r²SCAN on r²SCAN+rVV10 geometries gives a C atom (bonded to O and W; one of 3 alike) of intact adsorbed W(CO)6 on clean NiSi(010) slab (Miller indices referred to the Pnma cell with b shortest) (adsorbate coverage of 0.89 per nm²) (remark: the thin slab distorts; the surface is metastable, as it has a lower form; a bond of the surface opens) a net Bader charge of the carbon atom in the ground state of 0.89 e, a Bader charge on core-ionised C, counting the hole's positive charge of 0.24 e, a number of electrons gained by the adsorbate on core-hole formation from Bader analysis, which overestimates the charge transfer of 0.86 and an initial-state ΔBE(C 1s) range across like atoms (max − min) of 0.39 eV. r²SCAN on r²SCAN+rVV10 geometries gives a C atom (in CH3In; bonded to 3 H and In) of reacted InMe3 (split into CH3In (on W) and 2 × CH3 (on W)) on adsorbate-free W(110) (adsorbate coverage of 0.88 per nm²) (remark: other products may be lower; a charge-transfer final state, so the main line may lie higher) a Bader charge on core-ionised C, counting the hole's positive charge of -1.19 e and a number of electrons gained by the adsorbate on core-hole formation from Bader analysis, which overestimates the charge transfer of 0.87. r²SCAN on r²SCAN+rVV10 geometries gives a C atom (in C4H12NSi; bonded to 3 H and N; one of 2 alike) of the adsorbed product of the step SiMe2(NMe2)2 → SiMe2(NMe2)* + NMe2* on pristine (0001) facet of α-phase Al2O3 (adsorbate coverage of 0.73 per nm²) (remark: the product may have lower forms) a net Bader charge of the carbon atom in the ground state of 0.26 e, a Bader charge on core-ionised C, counting the hole's positive charge of -0.80 e, a number of electrons gained by the adsorbate on core-hole formation from Bader analysis, which overestimates the charge transfer of 0.11 and an initial-state ΔBE(C 1s) range across like atoms (max − min) of 0.25 eV. r²SCAN on r²SCAN+rVV10 geometries predicts that a C atom (bonded to H and 2 C; one of 2 alike) of intact adsorbed pyrrole on hydroxylated monoclinic HfO2(-111) surface (2.3 terminal OH/nm², 2.3 bridging OH/nm²) (adsorbate coverage of 0.76 per nm²) has a net Bader charge of the carbon atom in the ground state of 0.11 e, a Bader charge on core-ionised C, counting the hole's positive charge of -1.21 e, a number of electrons gained by the adsorbate on core-hole formation from Bader analysis, which overestimates the charge transfer of 0.13 and an initial-state ΔBE(C 1s) range across like atoms (max − min) of 0.17 eV. r²SCAN on r²SCAN+rVV10 geometries gives a C atom (in C3H10NSi; bonded to 3 H and Si; one of 3 alike) of reacted SiMe3(NHSiMe3) (split into C3H9Si (on O) and C3H10NSi (on Zr)) on ZrO2(-111) (monoclinic, clean surface) (adsorbate coverage of 0.75 per nm²) (remark: other products may be lower) a net Bader charge of the carbon atom in the ground state of -0.66 e, a Bader charge on core-ionised C, counting the hole's positive charge of -1.39 e and a number of electrons gained by the adsorbate on core-hole formation from Bader analysis, which overestimates the charge transfer of 0.14. r²SCAN on r²SCAN+rVV10 geometries predicts that a C atom (in C6H18N3Sn; bonded to 3 H and N; one of 6 alike) of reacted Sn(NMe2)4 (split into C6H18N3Sn (on Si) and C2H6N (on Si)) on bare Si(100) slab with p(2×2) dimer buckling (adsorbate coverage of 0.85 per nm²) (remark: other products may be lower) has a net Bader charge of the carbon atom in the ground state of 0.36 e, a Bader charge on core-ionised C, counting the hole's positive charge of -0.81 e, a number of electrons gained by the adsorbate on core-hole formation from Bader analysis, which overestimates the charge transfer of 0.16 and an initial-state ΔBE(C 1s) range across like atoms (max − min) of 0.49 eV. r2SCAN predicts that a substitutional gallium impurity at the silicon site in 4H-silicon carbide (4H polytype, -1 charge state, Si site with 4 C neighbors at 1.89–1.90 Å) has an average partial charge from Bader analysis of 4 carbon atoms 2.0 Å away from the defect center of -2.56 e and an average partial charge from Bader analysis of 11 silicon atoms 3.1 Å away from the defect center of 2.77 e. r²SCAN on r²SCAN+rVV10 geometries predicts that a C atom (bonded to 3 H and Hf, and to Ru of the surface) of intact adsorbed HfCp2Me2 on (2×2)-O_hcp/Ru(0001) at θ_O = 0.25 (adsorbate coverage of 0.99 per nm²) (remark: at best metastable, as a reacted form is lower) has a net Bader charge of the carbon atom in the ground state of -0.47 e, a Bader charge on core-ionised C, counting the hole's positive charge of -1.29 e and a number of electrons gained by the adsorbate on core-hole formation from Bader analysis, which overestimates the charge transfer of 0.59.